Crystal & Symmetry & Functional & Result \\
\hline
Y$_{3}$Mg$_{3}$Pt$_{2}$Al & P$\bar{6}$2m & r2SCAN & DOS at the Fermi level (SOC included) 0.72 per eV per atom; cohesive energy including spin-orbit coupling 4.20 eV atom⁻¹ \\
La4MnSn8 & Pmm2 & r2SCAN & La 5d projected DOS at the Fermi level (states/eV per La atom) 0.44; La 4f projected DOS at the Fermi level (states/eV per La atom) 0.072; Mn 3d projected DOS at the Fermi level (states/eV per Mn atom) 0.39; Sn 5s projected DOS at the Fermi level (states/eV per Sn atom) 0.028; Sn 5p projected DOS at the Fermi level (states/eV per Sn atom) 0.29 \\